Simulation summary

Within PBEsol, Na substituting for Ca in Ca2PdAu (P4/mmm) (1 in 16) is found to have a near-Fermi-level density of states (DOS, window half-width ≈ 0.4 eV) of 0.420 states/eV per atom.
Within r2SCAN, hexagonal Ti4C2AsSe (#187) is found to have a near-Fermi-level density of states (DOS, window half-width ≈ 0.4 eV) of 0.448 states/eV per atom.
Within r2SCAN, a substitutional Al impurity at the Au site in cubic Au3Cu (#221) (1 in 24) is found to have a near-Fermi-level density of states (DOS, window half-width ≈ 0.4 eV) of 0.293 states/eV per atom.
Within PBEsol, a substitutional Cu impurity at the Rh site in L12 TiRh3 (8.33% Cu) is found to have a near-Fermi-level density of states (DOS, window half-width ≈ 0.4 eV) of 0.841 states/eV per atom.
Within r2SCAN, a neutral Ba monovacancy in tetragonal BaAgGa3 (#107) (25-atom cell) is found to have a near-Fermi-level density of states (DOS, window half-width ≈ 0.4 eV) of 0.421 states/eV per atom.
A neutral Ir vacancy (8-fold site) in Y5Ir4In (P4/mmm) (40-atom cell) was studied in r2SCAN, where its near-Fermi-level density of states (DOS, window half-width ≈ 0.4 eV) equals 0.472 states/eV per atom.
A neutral Ta monovacancy in tetragonal Ta2MnCo (#123) (32-atom cell) was studied in r2SCAN, where its near-Fermi-level density of states (DOS, window half-width ≈ 0.4 eV) equals 0.444 states/eV per atom, its spin polarization around the Fermi energy equals 48.19 %, its total spin moment per cell equals 11.13 Bohr magnetons and its largest on-site spin moment equals 1.577 Bohr magnetons.
monoclinic NbW3S8 (#6) was studied in LDA, where its near-Fermi-level density of states (DOS, window half-width ≈ 0.4 eV) equals 0.290 states/eV per atom.
orthorhombic Pd8InSn2 (#71) was studied in HSE06, where its near-Fermi-level density of states (DOS, window half-width ≈ 0.4 eV) equals 0.251 states/eV per atom.
Neutral Cr on the Sb site in tetragonal CrPt6Sb (#123) (32-atom cell) was studied in HISS, where its near-Fermi-level density of states (DOS, window half-width ≈ 0.4 eV) equals 0.318 states/eV per atom, its spin polarization around the Fermi energy equals -4.71 %, its total spin moment per cell equals 24.02 Bohr magnetons and its largest on-site spin moment equals 3.449 Bohr magnetons.
Within PBEsol, monoclinic La6GeTe3S2 (#12) is found to have a near-Fermi-level density of states (DOS, window half-width ≈ 0.4 eV) of 0.478 states/eV per atom, an isotropic shear modulus μ (Hill approximation) of 35.18 GPa, a Hill Young's modulus EH of 89.98 GPa, a Hill-averaged Poisson ratio of 0.279, an isotropic aggregate VP of 4.237 km s⁻¹ and a shear sound speed (polycrystalline) of 2.347 km s⁻¹.
Y2Rh2Zn (Immm) was studied in r2SCAN+D3(BJ)-ATM, where its near-Fermi-level density of states (DOS, window half-width ≈ 0.4 eV) equals 0.486 states/eV per atom.
Within r2SCAN, a neutral Sn monovacancy in cubic TaFe2Sn (#225) (32-atom cell) (remark: not the ground state) is found to have a near-Fermi-level density of states (DOS, window half-width ≈ 0.4 eV) of 0.573 states/eV per atom, a spin polarization around the Fermi energy of -39.46 %, a total spin moment per cell of 32.04 Bohr magnetons and a largest on-site spin moment of 2.839 Bohr magnetons.
Within SCAN+rVV10, tetragonal MoIr2 (#141) is found to have a near-Fermi-level density of states (DOS, window half-width ≈ 0.4 eV) of 0.666 states/eV per atom.
Within LDA, vanadium aluminium carbide MAX phase (#194) is found to have a near-Fermi-level density of states (DOS, window half-width ≈ 0.4 eV) of 0.559 states/eV per atom.
Neutral Nb on the Pt site in tetragonal NbMo4Pt2Cu (#115) (32-atom cell) was studied in r2SCAN, where its near-Fermi-level density of states (DOS, window half-width ≈ 0.4 eV) equals 0.714 states/eV per atom.
A neutral In monovacancy (14-fold site) in monoclinic CaPd6In6 (#12) (26-atom cell) was studied in rev-vdW-DF2, where its near-Fermi-level density of states (DOS, window half-width ≈ 0.4 eV) equals 0.464 states/eV per atom.
Sn substituting for Ge (4-fold site) in La2AgZn4Ge3 (C222) (1 in 9) was studied in PBEsol, where its near-Fermi-level density of states (DOS, window half-width ≈ 0.4 eV) equals 0.298 states/eV per atom.
monoclinic SrCa2Zn5Ga4 (#5) was studied in LDA, where its near-Fermi-level density of states (DOS, window half-width ≈ 0.4 eV) equals 0.352 states/eV per atom and its energy of mixing ΔE_mix (reference states: SrCa2Zn9 and SrCa2Ga9, both in space group R-3m) equals -28.02 meV/atom.
trigonal Co5Pt3Ni6 (#156) was studied in LDA, where its near-Fermi-level density of states (DOS, window half-width ≈ 0.4 eV) equals 1.327 states/eV per atom, its spin polarization around the Fermi energy equals -60.22 % and its largest on-site spin moment equals 1.795 Bohr magnetons.
Within PBEsol, a neutral Ga monovacancy (9-fold site) in tetragonal CoGa5 (#140) (24-atom cell) is found to have a near-Fermi-level density of states (DOS, window half-width ≈ 0.4 eV) of 0.399 states/eV per atom.
Within PBEsol, a neutral O interstitial defect in CsCl-type CaPd (#221) (32-atom cell) is found to have a near-Fermi-level density of states (DOS, window half-width ≈ 0.4 eV) of 0.350 states/eV per atom.
A neutral Zn monovacancy (next to 8 Ni and 4 Zn) in monoclinic Ni6AuZn5 (#10) (24-atom cell) was studied in LDA, where its near-Fermi-level density of states (DOS, window half-width ≈ 0.4 eV) equals 0.654 states/eV per atom.
Within r2SCAN, BaLa8Ir4 (P-1) is found to have a near-Fermi-level density of states (DOS, window half-width ≈ 0.4 eV) of 0.885 states/eV per atom.
A neutral B interstitial in Au5InGe (P4/mmm) (28-atom cell) was studied in GAM, where its near-Fermi-level density of states (DOS, window half-width ≈ 0.4 eV) equals 0.313 states/eV per atom.
Within HSE06, tetragonal Sr2MgAg4Ga3 (#115) is found to have a near-Fermi-level density of states (DOS, window half-width ≈ 0.4 eV) of 0.430 states/eV per atom.
A neutral Pt monovacancy (site 3 of 3) in trigonal Pt3ZrTeSe7 (#156) (36-atom cell) was studied in GFN1-xTB (tight binding), where its near-Fermi-level density of states (DOS, window half-width ≈ 0.4 eV) equals 0.524 states/eV per atom.
Within r2SCAN, rhombohedral RuCo (#166) is found to have a near-Fermi-level density of states (DOS, window half-width ≈ 0.4 eV) of 1.040 states/eV per atom, a spin polarization around the Fermi energy of -16.72 % and a largest on-site spin moment of 2.045 Bohr magnetons.
Within PBEsol, Mg substituting for In in Zr6CoIn2 (P-62m) (16.7% Mg) is found to have a near-Fermi-level density of states (DOS, window half-width ≈ 0.4 eV) of 1.131 states/eV per atom.
trigonal Ta3WCr8 (#156) was studied in HSE06, where its near-Fermi-level density of states (DOS, window half-width ≈ 0.4 eV) equals 0.648 states/eV per atom.
A neutral Sb monovacancy (site 1 of 3) in tetragonal La2Pd3AuSb4 (#115) (30-atom cell) was studied in HSE06, where its near-Fermi-level density of states (DOS, window half-width ≈ 0.4 eV) equals 0.308 states/eV per atom.
Within PBEsol, a neutral In-on-Ga antisite (site 1 of 2) in InGaSb2 (R3m) (32-atom cell) is found to have a near-Fermi-level density of states (DOS, window half-width ≈ 0.4 eV) of 0.069 states/eV per atom.